Simulation summary

## Zn₃GaRhO₆ (R3m), at 600 K
r²SCAN results
κ_lat: 13 W m⁻¹ K⁻¹
isotopically pure κ_ph: 14 W m⁻¹ K⁻¹
lattice thermal conductivity at a crystallite size of 100 nm: 9.1 W m⁻¹ K⁻¹
thermal diffusivity due to phonons: 3.8 mm²/s
volumetric heat capacity at constant volume: 3.44 MJ/(m³ K)
anharmonic phonon linewidth as a percentage of phonon frequency (weighted by heat capacity): 2.3

## MgPdTeO₆ (P3̄1c), at 300 K
r²SCAN results
κ_lat: 17 W m⁻¹ K⁻¹
isotopically pure κ_ph: 17 W m⁻¹ K⁻¹
lattice thermal conductivity at a crystallite size of 100 nm: 9.7 W m⁻¹ K⁻¹
thermal diffusivity due to phonons: 6.3 mm²/s
volumetric heat capacity at constant volume: 2.64 MJ/(m³ K)
anharmonic phonon linewidth as a percentage of phonon frequency (weighted by heat capacity): 0.91

## Ba2SiO2S2 (P21/m), at 300 K
r²SCAN results
lattice thermal conductivity κ_L in the a direction: 1.8 W m⁻¹ K⁻¹
κ_L,b: 3.2 W m⁻¹ K⁻¹
c-axis lattice thermal conductivity: 1.7 W m⁻¹ K⁻¹

## Mg₂Cr₃TiS₈ (R3̄m), at 300 K
r²SCAN results
κ_lat: 13 W m⁻¹ K⁻¹
isotopically pure κ_ph: 13 W m⁻¹ K⁻¹
lattice thermal conductivity at a crystallite size of 100 nm: 6.2 W m⁻¹ K⁻¹
thermal diffusivity due to phonons: 6.8 mm²/s
volumetric heat capacity at constant volume: 1.90 MJ/(m³ K)
anharmonic phonon linewidth as a percentage of phonon frequency (weighted by heat capacity): 0.74